Simulation summary

HfZr2TiO8 in I-42m by r²SCAN (remark: without LO-TO splitting) → top zone-centre optical mode 751 cm-1
ScPt2Zn3 in P6/mmm by GGA-PBEsol (remark: without LO-TO splitting) → top zone-centre optical mode 296 cm-1
Zr5Co4Cu in P4/mmm by r²SCAN (remark: without LO-TO splitting) → top zone-centre optical mode 233 cm-1
BaSrSe2O8 in R-3 by GGA-PBEsol (remark: without LO-TO splitting) → top zone-centre optical mode 870 cm-1
CsPbSb in R3m by LDA (remark: without LO-TO splitting) → top zone-centre optical mode 146 cm-1
SnGeSi in P-3m1, strained +5.4% in shear between [11-20] and [1-100] by HSE (remark: without LO-TO splitting) → top zone-centre optical mode 440 cm-1
Sn2SeS3 in R-3m, ε_biax = +2.4% in the (0001) plane, all other strains zero by GGA-PBEsol (remark: without LO-TO splitting) → top zone-centre optical mode 300 cm-1
ThNF in R-3m, +2.25% biaxial strain in the (0001) plane by optPBE-vdW (remark: without LO-TO splitting) → top zone-centre optical mode 554 cm-1
LaLuZrGa2 in I-4m2, at 2 GPa by GGA-PBEsol (remark: without LO-TO splitting) → top zone-centre optical mode 229 cm-1
Pb4SnS4Se in R-3m by GGA-PBEsol (remark: without LO-TO splitting) → top zone-centre optical mode 228 cm-1
SrCd3S4 in P4/mmm by PET-OMAD-S (machine-learned potential) (remark: without LO-TO splitting) → top zone-centre optical mode 293 cm-1
Hf4AuGaN2 in P-6m2 by PET-MAD-S 1.6 (machine-learned potential) (remark: without LO-TO splitting) → top zone-centre optical mode 515 cm-1